Computed values

- Cu₃Zn (space group C2/m, #12), V_Cu[0] center (site 1 of 3), 32 atoms per supercell: HSEsol density of electronic states g(E) within roughly 0.4 eV on either side of the Fermi level 0.204 states/eV per atom
- B₂Cr₃ (space group P4/mbm, #127), V_B[0] center, 30 atoms per supercell: r²SCAN density of electronic states g(E) within roughly 0.4 eV on either side of the Fermi level 0.704 states/eV per atom
- Hf₆O (space group R3̄, #148): HSE12s density of electronic states g(E) within roughly 0.4 eV on either side of the Fermi level 0.374 states/eV per atom
- AsLa₈S₃Te₄ (space group R3̄m, #166), Asᵢ[0] center, 32 atoms per supercell: r²SCAN density of electronic states g(E) within roughly 0.4 eV on either side of the Fermi level 0.432 states/eV per atom
- Hf₃Mn₈Nb (space group P3m1, #156): HISS density of electronic states g(E) within roughly 0.4 eV on either side of the Fermi level 0.273 states/eV per atom, DOS spin polarization near EF 14.42 %, largest atomic spin magnetic moment 3.490 Bohr magnetons
- Zr3VIn2C2 (space group P3m1), P substituting for C (next to 3 V and 3 Zr), 1 in 8: HISS (remark: doubtful: the cells may be in different spin or electronic states, so their differences needn't come from the stated change) density of electronic states g(E) within roughly 0.4 eV on either side of the Fermi level 0.232 states/eV per atom, total spin moment ms of the cell 5.203 Bohr magnetons
- In₃Sc₂Zn₃ (space group Pmmm, #47), Nb_Sc center, 1 out of 8: HSE density of electronic states g(E) within roughly 0.4 eV on either side of the Fermi level 0.337 states/eV per atom
- CuO₂Sr (space group Cmcm, #63), W_Cu center, doped with 12.5% tungsten: vdW-DF3-opt2 density of electronic states g(E) within roughly 0.4 eV on either side of the Fermi level 0.195 states/eV per atom